DFT results

When the band of the Si-Si stretch of Si bonded to C, two Cl and Si (mixed with the symmetric Si-Cl stretch of Cl bonded to Si; motion of the slab's own bonds; one mode per cell) at the reacting site after the step Si-H* + Si(nPr)Cl3 → Si-Si(nPr)Cl2* + HCl on H-terminated Si(100)-(2×1) (one H per dimer atom) (cell area 1.2 nm²) is calculated with rev-vdW-DF2 (remark: not checked against measurements; the product may have lower forms), the infrared band strength per cell for out-of-plane polarisation is 0.5 km/mol.

We ran DFT (PBEsol) on the band of the Si-O stretch of O bonded to Hf and Si (mixed with the motion of the slab's own bonds; Hf-O stretch of O bonded to Hf and Si; one mode per cell) at the reacting site after the step O-H* + HfCl4 → O-HfCl3* + HCl on a-SiO2 terminated by OH at an areal density of 4.1 nm⁻² (cell area 1.5 nm²) (remark: not checked against measurements; one small patch, and a learned potential made the glass; the product may have lower forms; rough, from few k-points) and found that its in-plane IR intensity per cell (x + y) is 510 km/mol.